r2SCAN+rVV10 run on amorphous hydrogenated carbon (a-C:H) containing 36 at.% hydrogen (C96H54 model), one Ne atom (remark: not checked against measurements; the glass is a bond-switching model) finished: activation energy for permeation, from the gas phase to the top of the easiest path through the glass (median of 5 cells) = 0.77 eV, median ZPE-corrected permeation barrier over 5 cells, from the free gas to the highest point of the easiest path through the amorphous network = 0.80 eV, median diffusion activation energy ED (5 cells, maximum along the most favourable pathway through the glass, measured from the most stable site) = 0.85 eV, zero-point-corrected migration barrier (maximum along the most favorable pathway through the glass, referenced to the deepest site, median of 5 simulation cells) = 0.86 eV
DD-RSH-CAM run on zinc blende GeSi, Er_{Si} center (remark: not converged with the cell's size; a charge may not be stable; this method missed its lab check on levels) finished: ZPL (e⁻ capture at q = 0) = 0.66 eV, relaxation energy for electron capture in charge state 0 = 0.31 eV, ⟨ħω⟩ (e⁻ capture, initial q = 0) = 16 meV, lower bound on the HR factor for electron capture at charge 0 = 19.7, classical electron capture barrier for charge state 0 = 0.10 eV, free-to-bound emission peak (radiative electron capture, initial q = 0) = 0.35 eV